DFT results

BaAu2P4 (Fddd), (013) surface, ending in P over P and BaAu2, from the bulk band edges; HSE; conduction band minimum below the vacuum level: 3.7 eV
(100)-oriented monoclinic CsHSO₄ surface, terminated by O over H; r²SCAN; O surface-atom displacement along the outward normal, referenced to the slab center: 0.01 Å
MgSiₓGe₁₋ₓP₂ (x = 0.875) (I4̄2d), random-alloy phase; r²SCAN; average nearest-neighbor distance d(Si–P): 2.25 Å; average nearest-neighbor distance d(Ge–P): 2.32 Å
BiZn₂VO₆ (P1̄), substitutional molybdenum impurity at the vanadium site; r²SCAN with HSE06 band edges; emission FWHM at 300 K for hole capture in charge state 0: 0.63 eV
SrYF₅ (C2/c), antisite yttrium on the strontium sublattice; r²SCAN with HSE06 band edges; E_ZPL (hole capture, initial charge 0): 8.24 eV; Franck-Condon shift dFC for capture of a hole by a center of charge 0: 2.20 eV; mean phonon energy Eph for capture of a hole by the 0 charge state: 35 meV; S (Huang–Rhys, lower bound) for h⁺ capture at q = 0: 63.4; classical activation energy for non-radiative capture of a hole by the defect with charge 0: 4.14 eV; emission maximum assuming radiative hole capture by a center of charge 0: 6.04 eV
RuₓIr₁₋ₓO₂ (x = 0.25) (P4₂/mnm), random-alloy phase; r²SCAN; site-averaged size of the atomic-sphere spin moment on iridium: 0.08 μ_B; site-averaged size of the atomic-sphere spin moment on ruthenium: 0.46 μ_B
(100)-oriented rock-salt PbSe surface (Fm3̄m), terminated by PbSe over PbSe; r²SCAN+rVV10; computed electronic band gap of the surface: 0.56 eV
(102̄)-oriented Fe₂B₂O₅ surface (P1̄), terminated by O over O and Fe₂B₂O, from the bulk band edges; r²SCAN+U; conduction band minimum below the vacuum level: 2.0 eV
Sr₆YAl(BO₃)₆ (R3̄), substitutional lithium impurity at the strontium site; r²SCAN with HSE06 band edges (remark: further charges may be stable); unpaired-electron count n_unp at a net charge of 0: 1; unpaired-electron count n_unp at a net charge of -1: 0.00
(010)-oriented Ba₂LaAlSe₅ surface (Cmc2₁), terminated by Se over Se, from the bulk band edges; r²SCAN+rVV10; conduction band minimum below the vacuum level: 4.4 eV
InGa₂Sb₃ (Cc), vacancy on the antimony sublattice, at (0.37, 0.41, 0.11), Wyckoff 4a; r²SCAN+rVV10 with HSE06 band edges (remark: further charges may be stable); unpaired-electron count n_unp at a net charge of -1: 0.00; unpaired-electron count n_unp at a net charge of -2: 1; unpaired-electron count n_unp at a net charge of -3: 0.00
GdScO3 (Pnma), neutral Sc vacancy, Sc-rich; r²SCAN; unrelaxed formation energy E_f: 15.53 eV; ΔM_tot: 1 μ_B
Ag2CO3 (P21/m), interstitial Cu; r²SCAN with HSE06 band edges; ε(−/+) − Ev: 1.51 eV; Ec − ε(−/+): 0.37 eV
Sr₂Sn (Pnma); r²SCAN with HSE06 band edges; p-type pinning energy E_pin(p) − E_VBM: -0.52 eV
Zr₃TiO₈ (I4̄2m), substitutional nitrogen impurity at the oxygen site, 8i, frac. coords. 0.22 0.22 0.41, growth conditions minimizing the defect's E_form; r²SCAN with HSE06 band edges; formation energy for EF in the middle of the band gap: 1.88 eV
Ti3P (P42/n); r²SCAN; total magnetic moment per atom: 0.0 Bohr magnetons per atom
A-type La₂O₃, pair made of a substitutional nitrogen impurity at the oxygen site and a substitutional silicon impurity at the lanthanum site; HSE (remark: the host may rearrange around N_O(+1)); E_bind for N_{O}⁺ + Si_{La}⁺ → (N_{O}-Si_{La})²⁺ (energy cost of separating the pair): 0.68 eV
Ca3Ag2Al7 (R-3m), (10-11) surface, ending in Ca over Al; r²SCAN; vacuum work function: 2.8 eV
CdZnSe2 (P3m1), Cd on Zn's site, in the growth that favours it most; r²SCAN+rVV10 with HSE06 band edges (remark: Its formation energy is below zero at every Fermi level, so either the crystal takes up this defect in bulk, or a competing phase that would limit it isn't listed); formation energy for EF in the middle of the band gap: -0.11 eV
K₂AgSbS₄ (Pnn2), hydrogen interstitial, optimal growth conditions for forming the defect; r²SCAN+rVV10 with HSE06 band edges (remark: further charges may be stable); formation energy for EF in the middle of the band gap: 1.24 eV
K₃Na₂SnP₃ (Cmce), substitutional aluminum impurity at the tin site, optimal growth conditions for forming the defect; r²SCAN+rVV10 with HSE06 band edges (remark: further charges may be stable); formation energy at the VBM for charge state +1: 0.47 eV; formation energy at the VBM for charge state 0: 0.59 eV; formation energy at the VBM for charge state -1: 1.41 eV
TiNb₄S₈ (P6₃/mmc); r²SCAN; total magnetic moment per atom: 0.0 Bohr magnetons per atom
zinc-blende GeSi (F4̄3m), substitutional chromium impurity at the silicon site, optimal growth conditions for forming the defect; r²SCAN with HSE06 band edges (remark: further charges may be stable); formation energy for EF in the middle of the band gap: 2.72 eV
Sr₄Ta₂O₉ (P6₃/m), substitutional titanium impurity at the tantalum site; r²SCAN with HSE06 band edges; unpaired-electron count n_unp at a net charge of +1: 0.00; unpaired-electron count n_unp at a net charge of -1: 0.00; unpaired-electron count n_unp at a net charge of -2: 1